Compound	Space group	Functional	Bare intraband plasma frequency ħω_p [eV]	Lowest bare plasma energy over all polarisations [eV]	Position of the lowest plasmon resonance [eV]	LSPR quality factor −ε′/ε″ (λ = 633 nm)	Solar absorptance αs (opaque) [%]	Visible transmittance T_vis at a film thickness of 10 nm [%]
Ba2Pd3InGa4	P-4m2	DFT-r2SCAN	3.93	2.65	11.47	0.50	35	31
Ga3Pd5	Cmmm	DFT-r2SCAN	4.73	4.44	14.37	0.11	39	21